Computed values

cubic Si(100) with a cubic BaSnO₃(100) overlayer by r²SCAN+rVV10 → separation work 3.11 J m-2, closest atomic contact across the interface 1.62 Å, interface dipole -0.803 eV
Fm-3m Au(110) on Pm-3m FeRh(110) by r²SCAN+rVV10 → separation work 3.11 J m-2, closest atomic contact across the interface 2.57 Å, contact potential across the interface 0.0552 eV
trigonal HfS₂(0001) with a cubic NbIr₃(111) overlayer by r²SCAN+rVV10 (remark: this method failed a lab check: work of separation) → separation work 1.36 J m-2
orthorhombic Ta₃N₅(110) with a tetragonal BaCu₂O₂(100) overlayer by r²SCAN+rVV10 → separation work 1.47 J m-2, closest atomic contact across the interface 1.94 Å, interface dipole -2.16 eV
Cu(001) on Hf-terminated SrHfO₃(101) by r²SCAN+rVV10 (remark: this method failed a lab check: a work of adhesion's change between two substrates) → ideal work of separation (W_sep) 1.37 J m-2, work of adhesion W_ad (at most 2γ_metal) 1.37 J m-2, wetting angle θ 109 °
tetragonal PbTiO₃(100) with a tetragonal Cu₂ZnSnSe₄(001) overlayer, fit 2 by r²SCAN+rVV10 → separation work 1.12 J m-2, closest atomic contact across the interface 2.12 Å, interface dipole 1.22 eV
orthorhombic Sr₃Sn₂O₇(100) with a cubic CdS(100) overlayer by r²SCAN+rVV10 → separation work 0.931 J m-2, closest atomic contact across the interface 2.20 Å, interface dipole 1.64 eV
monoclinic Te₂O₅(100) with an orthorhombic PbBr₂(001) overlayer by r²SCAN+rVV10 → separation work 0.498 J m-2, closest atomic contact across the interface 2.63 Å, interface dipole -0.624 eV
orthorhombic Cd₂GeAs₄(001) with a cubic Gd₂Ti₂O₇(100) overlayer by r²SCAN+rVV10 → separation work 0.822 J m-2, closest atomic contact across the interface 2.28 Å, interface dipole -0.915 eV
trigonal Co₂AlSi₂(011̄1) with a tetragonal Sn(100) overlayer, fit 2 by r²SCAN+rVV10 → separation work 1.79 J m-2, closest atomic contact across the interface 2.62 Å, contact potential across the interface -0.554 eV
Im-3m Fe(111) on P-31m InSiTe3(0001) by r²SCAN+rVV10 (remark: this method failed a lab check: work of separation) → separation work 2.10 J m-2
cubic BaSnO₃(100) with a cubic CoO(100) overlayer by r²SCAN+rVV10 → separation work 2.36 J m-2, closest atomic contact across the interface 2.10 Å, interface dipole -0.00737 eV
Pmmn CuTe(001) on I-42d CuInTe2(001) by r²SCAN+rVV10 (remark: this method failed a lab check: work of separation) → separation work 0.165 J m-2
cubic GaAs(111)A with a rhombohedral TlBiS₂(0001) overlayer, fit 2 by r²SCAN+rVV10 → separation work 0.337 J m-2, closest atomic contact across the interface 2.77 Å, interface dipole -0.306 eV
P63/mmc Mg(0001) on P-3m1 La2O3(0001) by r²SCAN+rVV10 (remark: this method failed a lab check: work of separation) → separation work 0.622 J m-2
orthorhombic GaO₂H(100) with a rhombohedral Ni₃S₂(101̄1) overlayer by r²SCAN+rVV10 (remark: this method failed a lab check: work of separation) → separation work 0.346 J m-2
cubic CdTe(110) with a monoclinic MgWO₄(010) overlayer by r²SCAN+rVV10 → separation work 0.227 J m-2, closest atomic contact across the interface 2.63 Å, interface dipole -0.0538 eV
Cu(001) on N-terminated ε-TaN-type TaN(112̄1) by r²SCAN+rVV10 → ideal work of separation (W_sep) 2.49 J m-2, work of adhesion W_ad (at most 2γ_metal) 2.49 J m-2, wetting angle θ 76.5 °, interlayer distance at the interface 1.40 Å
I41md TaP(103) on R-3m KSmS2(10-11) by r²SCAN+rVV10 (remark: this method failed a lab check: work of separation) → separation work 0.461 J m-2
cubic ErNiSb(100) with a cubic KCl(100) overlayer by r²SCAN+rVV10 → separation work 0.717 J m-2, closest atomic contact across the interface 2.68 Å, interface dipole -2.50 eV
orthorhombic NiSi(111) with a cubic Pt(111) overlayer by r²SCAN+rVV10 → separation work 4.50 J m-2, closest atomic contact across the interface 2.25 Å, contact potential across the interface 0.985 eV
hexagonal MoTe₂(0001) with a cubic RbMnF₃(111) overlayer by r²SCAN+rVV10 → separation work 0.308 J m-2, closest atomic contact across the interface 2.95 Å, interface dipole 0.432 eV
Fm-3m Al(111) on I-42m Cu2HgGeS4(103), fit 2 by r²SCAN+rVV10 (remark: this method failed a lab check: work of separation) → separation work 1.09 J m-2
cubic NaCl(110) with a tetragonal Mn₂Au(001) overlayer by r²SCAN+rVV10 (remark: this method failed a lab check: work of separation) → separation work 0.595 J m-2